tetragonal CoFeNi2Pt4 (I4/mmm) by MACE-MPA-0 (machine-learned potential) → bulk elastic modulus 213 GPa